Computed values

BaGa2SiS6 (P1), electrons by r2SCAN with spin–orbit coupling -> Seebeck coefficient at 600 K and a carrier concentration of 1e+18 cm⁻³ -520 μV K⁻¹, Seebeck coefficient at 600 K and a carrier concentration of 1e+19 cm⁻³ -325 μV K⁻¹, Seebeck coefficient at 600 K and a carrier concentration of 1e+20 cm⁻³ -157 μV K⁻¹, Seebeck coefficient at 600 K and a carrier concentration of 1e+21 cm⁻³ -79 μV K⁻¹
Ag2P2O5F2 (C2/c), mobile holes (h⁺) by r2SCAN with spin–orbit coupling (remark: The holes are so heavy that they may hop rather than move in bands, which the calculation assumes) -> Seebeck coefficient at 600 K and a carrier concentration of 1e+18 cm⁻³ 803 μV K⁻¹, Seebeck coefficient at 600 K and a carrier concentration of 1e+19 cm⁻³ 605 μV K⁻¹, Seebeck coefficient at 600 K and a carrier concentration of 1e+20 cm⁻³ 407 μV K⁻¹, Seebeck coefficient at 600 K and a carrier concentration of 1e+21 cm⁻³ 211 μV K⁻¹
AgBiP2S6 (P-1), mobile holes (h⁺) by r2SCAN with spin–orbit coupling (remark: The undoped crystal's own electrons and holes change the coefficient by 10 μV/K or more up to 10¹⁸ per cm³ at 900 K, and the second set's often at heavier doping and lower temperature too. Those values hang on the gap, and on giving electrons and holes the same relaxation time. r2SCAN usually makes a gap too narrow. HSE06 gives these bands a gap of 1.56 eV) -> Seebeck coefficient at 600 K and a carrier concentration of 1e+18 cm⁻³ 678 μV K⁻¹, Seebeck coefficient at 600 K and a carrier concentration of 1e+19 cm⁻³ 480 μV K⁻¹, Seebeck coefficient at 600 K and a carrier concentration of 1e+20 cm⁻³ 282 μV K⁻¹, Seebeck coefficient at 600 K and a carrier concentration of 1e+21 cm⁻³ 88 μV K⁻¹
Hf3PN6 (Cmc21), mobile holes (h⁺) by r2SCAN with spin–orbit coupling (remark: The undoped crystal's own electrons and holes change the coefficient by 10 μV/K or more up to 10²¹ per cm³ at 300 K, up to 10²¹ at 600 K and up to 10²¹ at 900 K, and the second set's often at heavier doping and lower temperature too. Those values, of which some even have their sign reversed, hang on the overlap, and on giving electrons and holes the same relaxation time. r2SCAN can close a real gap. HSE06 gives these bands no gap) -> Seebeck coefficient at 600 K and a carrier concentration of 1e+18 cm⁻³ -2 μV K⁻¹, Seebeck coefficient at 600 K and a carrier concentration of 1e+19 cm⁻³ -2 μV K⁻¹, Seebeck coefficient at 600 K and a carrier concentration of 1e+20 cm⁻³ -2 μV K⁻¹, Seebeck coefficient at 600 K and a carrier concentration of 1e+21 cm⁻³ -5 μV K⁻¹
NbBO4 (I41/amd), holes by r2SCAN with spin–orbit coupling -> Seebeck coefficient at 600 K and a carrier concentration of 1e+18 cm⁻³ 718 μV K⁻¹, Seebeck coefficient at 600 K and a carrier concentration of 1e+19 cm⁻³ 519 μV K⁻¹, Seebeck coefficient at 600 K and a carrier concentration of 1e+20 cm⁻³ 322 μV K⁻¹, Seebeck coefficient at 600 K and a carrier concentration of 1e+21 cm⁻³ 141 μV K⁻¹
C10H12N2O4Zn (P2/c), mobile holes (h⁺) by r2SCAN with spin–orbit coupling (remark: The holes are so heavy that they may hop rather than move in bands, which the calculation assumes) -> Seebeck coefficient at 600 K and a carrier concentration of 1e+18 cm⁻³ 786 μV K⁻¹, Seebeck coefficient at 600 K and a carrier concentration of 1e+19 cm⁻³ 588 μV K⁻¹, Seebeck coefficient at 600 K and a carrier concentration of 1e+20 cm⁻³ 389 μV K⁻¹, Seebeck coefficient at 600 K and a carrier concentration of 1e+21 cm⁻³ 194 μV K⁻¹
Ba4SnF10 (I4/m), mobile holes (h⁺) by r2SCAN with spin–orbit coupling (remark: The holes are so heavy that they may hop rather than move in bands, which the calculation assumes) -> Seebeck coefficient at 600 K and a carrier concentration of 1e+18 cm⁻³ 767 μV K⁻¹, Seebeck coefficient at 600 K and a carrier concentration of 1e+19 cm⁻³ 568 μV K⁻¹, Seebeck coefficient at 600 K and a carrier concentration of 1e+20 cm⁻³ 369 μV K⁻¹, Seebeck coefficient at 600 K and a carrier concentration of 1e+21 cm⁻³ 161 μV K⁻¹
Li2TiSiO5 (P4/nmm), mobile holes (h⁺) by HSE06 with spin–orbit coupling -> Seebeck coefficient at 600 K and a carrier concentration of 1e+18 cm⁻³ 649 μV K⁻¹, Seebeck coefficient at 600 K and a carrier concentration of 1e+19 cm⁻³ 452 μV K⁻¹, Seebeck coefficient at 600 K and a carrier concentration of 1e+20 cm⁻³ 259 μV K⁻¹, Seebeck coefficient at 600 K and a carrier concentration of 1e+21 cm⁻³ 110 μV K⁻¹